Calculated properties

| Compound | Case | Functional | Remark | Result |
|---|---|---|---|---|
| gas-phase dissociative ionization e⁻ + Sn(hmds) → Sn + hmds⁺ (rearranged) + 2 e⁻ | hmds: bis(trimethylsilyl)amido | ωB97M-V//ωB97X-D3(BJ) | not checked against measurements; an atom's spin-orbit lowering may be too small | thermodynamic threshold (T = 0 K) 8.78 eV |
| reaction Ni(CH2CHCH2)(Cp)* → Ni(Cp)* + CH2CHCH2* on Ni/Si-terminated NiSi(111) precovered with 2.6 Si per nm² | 1.16 nm² cell | RPBE//rev-vdW-DF2 | - | forward barrier Ea,fwd, referenced to the adsorbed reactant 0.39 eV; saddle-point energy with respect to the gaseous reactant -0.05 eV |